Computed values

Crystal; Case; Method; In 3d5/2 relative binding energy (substrate line set to zero) [eV]
bixbyite In₂O₃ exposing an adsorbate-free (111) plane; "surface In atom (bonded to 5 O, and to N of the adsorbate; 0.9 Å below the adsorbate-free surface's top heavy atom) beside intact adsorbed aniline, coverage 0.56 per nm²"; HSE06 ΔSCF on r2SCAN+rVV10 geometries; -0.14